PBEsol+DMFT run on Ni2InTaO6 (R3, #146), S-for-O substitution (site 1 of 2), substitution level 1/24 finished: largest long-lived d-shell local moment in the paramagnetic state = 1.886 Bohr magnetons, highest instantaneous on-site magnetic moment of the d electrons = 1.920 Bohr magnetons
HSE06 run on PdPtGe (P4/nmm), (100) surface, 7.7 Å film finished: work function φ = 4.68 eV
MS-B86bl run on HfMnAu4 (P4/mmm, #123), (101) slab, film 9.6 angstroms in thickness (remark: doubtful: it includes the strain energy of another functional's geometry) finished: surface formation energy = 1.66 J/m2
r²SCAN run on PtCu3 (I4/mmm), Au substituting for Cu (site 2 of 2), 1 in 24 finished: DOS within ~0.4 eV of E_F = 0.350 states/eV per atom
HSE06 run on SrAuAg (Pnma, #62), (110) slab, film 4.0 angstroms in thickness (remark: doubtful: it includes the strain energy of another functional's geometry) finished: surface formation energy = 0.71 J/m2
GGA-PBEsol run on YNi2Al2 (I4/mmm, #139), (100) slab, film 7.9 angstroms in thickness finished: surface formation energy = 1.70 J/m2
PET-OMat-S (machine-learned potential) run on Mn2TiS4 (Cm) finished: shear modulus (VRH average) = 47.41 GPa, Young's modulus (Voigt–Reuss–Hill average) = 105.0 GPa, isotropic Poisson ratio (VRH) = 0.107, polycrystalline P-wave velocity = 4.993 km/s, v_t (polycrystal) = 3.313 km/s, Debye temperature derived from elastic moduli = 430.8 K
r2SCAN+rVV10 run on Zr4InN (P2/m, #10), neutral N-site vacancy, 24-atom cell, μ_i = μ_i(pure element) (remark: doubtful: it includes the strain energy of another functional's geometry) finished: E_form = 4.31 eV
r²SCAN run on ordered Zr0.25Ti0.75NH (I4mm, #107) (remark: doubtful: the cell and its end members may not have kept one structure) finished: mixing energy relative to ZrNH and TiNH in the P4/nmm structure = 15.44 meV atom⁻¹
PBEsol+DMFT run on MnIr2Al4, (0001) slab, thickness: approx. 13 Å, indexing: ordered cell, substitution: Ga for outermost Al finished: largest long-lived d-shell local moment in the paramagnetic state = 3.116 Bohr magnetons, highest instantaneous on-site magnetic moment of the d electrons = 3.335 Bohr magnetons
PET-OMat-S (machine-learned potential) run on TiCoNi2Si2 (P2_1/m, #11) finished: volume per atom = 12.0 Å3/atom
r²SCAN run on Pb3S2Se (C2/c, #15), I-for-Se substitution, substitution level 1/6 finished: a-axis lattice constant = 7.469 Å, lattice parameter b = 12.89 Å, cell length c = 7.454 Å, mean distance between the dopant and its 6 nearest neighbours = 3.296 Å, relative variation of the volume per atom = 1.675 %